MnP-type VAs
functional: LDA
electronic density of states near the Fermi level (within about 0.2 eV): 0.622 states/eV per atom

V4C3N (Pm-3m)
functional: PBEsol
electronic density of states near the Fermi level (within about 0.2 eV): 0.588 states/eV per atom

titanium niobium molybdenum nitride Ti₂NbMoN₄ (#156), +0.5% axial strain in the [11̄00] direction
functional: PW91
electronic density of states near the Fermi level (within about 0.2 eV): 0.653 states/eV per atom

MoCrGe₂S₂ (#10)
functional: PBE
remark: not the ground state
electronic density of states near the Fermi level (within about 0.2 eV): 0.583 states/eV per atom
spin polarisation of the electronic states near the Fermi level: 8.23 %
largest single-site spin moment (m_max): 1.175 Bohr magnetons

CoFe intermetallic (#25)
functional: PBEsol
electronic density of states near the Fermi level (within about 0.2 eV): 0.924 states/eV per atom
spin polarisation of the electronic states near the Fermi level: -62.04 %
largest single-site spin moment (m_max): 2.593 Bohr magnetons
experiment: Fe0.5Co0.5 (alloy): ordered moment = 2.9 μB (for Fe, neutron diffraction)

Hf₂ZrSe₃Te₃ (#156), biaxial ε_∥ = -0.5%, (0001) plane
functional: PBE+D3(BJ)
electronic density of states near the Fermi level (within about 0.2 eV): 0.251 states/eV per atom
total energy per atom referenced to zero strain: 0.517 meV per atom
mean in-plane normal stress in the tension-positive convention: -0.500 GPa

lanthanum palladium boride LaPd₃B (#221), P = 4 GPa
functional: PBE
electronic density of states near the Fermi level (within about 0.2 eV): 0.887 states/eV per atom
elastic tensor component C11: 200.3 GPa
elastic tensor component C12: 119.2 GPa
elastic tensor component C44: -28.06 GPa

ruthenium palladium nickel silicide RuPdNiSi₆ (#156)
functional: PBE
electronic density of states near the Fermi level (within about 0.2 eV): 0.247 states/eV per atom